In₂Ga₃Al₃As₈ (space group P3m1) | r2SCAN meta-GGA | calculated band gap 0.75 eV
Al₅N₃As₂ (space group C2) | DFT (PBEsol) | electron effective mass 0.28 m_e